First-principles data

Q: What does HSE06 give for interstitially incorporated H close to where the SiO2 film meets the 4H-SiC(11-20) substrate (within amorphous SiO2, 0.1 Å off interface 1, attached to 1 C in charge state q = +1, to 2 Si in charge state q = -1) (remark: one site in one model; its depth differs with its charge; this method missed its lab check; includes rebonding)?
A: The fixed-geometry -1 → 0 level above the valence-band edge of 4H-SiC is 0.40 eV, the relaxation energy after the vertical transition from charge -1 to 0 is 1.95 eV and the ΔQ (0/-1) is 8.7 amu^½ Å.